Calculated properties

At the r2SCAN+SOC level, Ti-site Mg (MgTi) (site 2 of 2) in D024 TiPd3 (1-in-12 replacement) (remark: doubtful: it includes the strain energy of another functional's geometry) shows a substitution energy of -0.19 eV. At the PET-OMat-S (machine-learned potential) level, Co-site Cu (CuCo) in IrCoGa2 (space group P4/mmm, #123) (1-in-8 replacement) shows a substitution energy of 0.70 eV. According to GGA-PBEsol, Ba-site Zr (ZrBa) (14-fold site) in Ba2Mg3Si4 (space group P-1, #2) (1-in-8 replacement) has a substitution energy of 2.00 eV. According to r²SCAN, Sb-site Sn (SnSb) in Sr4SbTe3 (space group Pm-3m, #221) (1-in-4 replacement) has a substitution energy of 1.29 eV. At the GGA-PBEsol level, W-site Nb (NbW) in HfW4O12 (space group I4/mmm, #139) (1-in-16 replacement) shows a substitution energy of -2.12 eV. According to rMS-RPBEl, Bi substituting for As (site 4 of 4) in Zr7As4 (space group P-1) (1 in 16) (remark: doubtful: it includes the strain energy of another functional's geometry) has a substitution energy of 2.10 eV. At the r2SCAN+SOC level, Sb substituting for P in CaFeIrP2 (space group I-4m2) (1 in 10) (remark: doubtful: the cells may differ in a second way, such as a distortion that only some of them made, so their differences needn't come from the stated change) shows a substitution energy of 1.68 eV. At the GGA-PBEsol level, S-site Br (BrS) (site 1 of 4) in Cd5ZnS4Se2 (space group P1, #1) (1-in-8 replacement) shows a substitution energy of 0.86 eV. At the MACE-MPA-0+D3(BJ) (machine-learned potential) level, Br substituting for S (site 1 of 3) in orpiment (As2S3) (space group P21/c) (1 in 24) shows a substitution energy of -0.23 eV. At the r²SCAN level, Hf-site Sn (SnHf) (6-fold site) in HfGeSiN4 (space group Cm, #8) (1-in-4 replacement) (remark: doubtful) shows a substitution energy of 4.32 eV. At the MACE-MPA-0 (machine-learned potential) level, Co-site Pd (PdCo) in Co2AlSi2 (space group P-3m1, #164) (1-in-12 replacement) shows a substitution energy of 0.46 eV. At the r2SCAN+SOC level, Sn substituting for Al in HfRhAl (space group Pnma) (1 in 8) (remark: doubtful: it includes the strain energy of another functional's geometry) shows a substitution energy of 0.87 eV.